compound, space group, theory, enthalpy of formation [eV atom⁻¹]
CaPt3P2F2, "P6_3/mmc, no. 194", r2SCAN, -1.60
CoSn2O2F3, Pc, r2SCAN+U+rVV10, -2.02
Mn2CoGa2, I4/mmm, r2SCAN, -0.15
AcThPaO6, "Imm2, no. 44", r2SCAN, -3.99
SiB2O5, P21, r2SCAN+rVV10, -2.67
Fe7SiO12, "Fdd2, no. 43", r2SCAN+U, -1.82
LiCa2BiO, "P4/mmm, no. 123", r2SCAN+rVV10, -1.83
Nb4In5Sn3, "Amm2, no. 38", r2SCAN, -0.06
Li7SbTe2, "Imm2, no. 44", r2SCAN, -0.99
MgSc3GeN5, P-1, r2SCAN, -1.40
LiSiBO4, "R3, no. 146", r2SCAN, -2.74
ludwigite-type Ni5SnO4(BO3)2, "Pnma, no. 62", r2SCAN+U, -1.79
Mo3Al4B2, C2/m, r2SCAN, -0.38
BaCo2GeO6, C2/m, r2SCAN+U, -1.83
BiMo2O6, "C2/c, no. 15", r2SCAN+rVV10, -1.96
Ti(CO3)2, "Pa-3, no. 205", r2SCAN+rVV10, -2.01
Sr4CoFeN4, C2/m, r2SCAN, -0.72
ScAlZrSe5, "P-1, no. 2", r2SCAN+rVV10, -1.43
SiP2O7, "P6_3/m, no. 176", HSE06, -2.42
Cs2NaH, "R-3m, no. 166", r2SCAN+rVV10, -0.08
SrScO2, "R-3m, no. 166", r2SCAN, -3.00
ZnNbF6, P-1, r2SCAN+rVV10, -3.02
Ta2VFe2CoSb3, P3m1, r2SCAN, -0.18
CaTa2Ni4, "P4/mmm, no. 123", r2SCAN, -0.24